DFT results

formula, case, method, remark, net Ru growth per cycle (100 °C) [atoms/nm²], net Ru growth per cycle (300 °C) [atoms/nm²], net Ru growth per cycle (400 °C) [atoms/nm²]
thermal ALD of Ru on Ru(0001) using Ru(CH2CHCH2)2(COD) followed by HCHO, "doses: 10 Pa for 2 s then 100 Pa for 10 s, with 5 s purges, cod: 1,5-cyclooctadiene", a mean-field microkinetic model on RPBE//rev-vdW-DF2 (worse than guessing on published processes), "this model missed its lab check; the model has no sink for the precursor's carbon, so any that stays limits growth; no growth of Ru, with solid C favoured; that may be false, as this functional puts deposition too far uphill", 0.00, 0.00, 0.00